Q: What does GGA-PBEsol give for a (0001)-oriented surface of A-type gadolinium(III) oxide (film 17.5 angstroms in thickness)?
A: The ionization energy is 5.85 eV.

Task: estimate the LDA result for a two-dimensional crystal of Sn2GeS2Se4.
Answer: ionization energy 6.14 eV

Q: What does MS-B86bl give for a film with its surfaces parallel to the (010) planes of Cr2O3 (chromic oxide) (t ≈ 8 Å, outermost Cr atoms replaced with Al)?
A: The ionization energy is 4.68 eV.

Task: estimate the GGA-PBEsol result for a (110)-oriented surface of RbKBrI (P4/mmm) (film 10.4 angstroms in thickness).
Answer: ionization energy 5.76 eV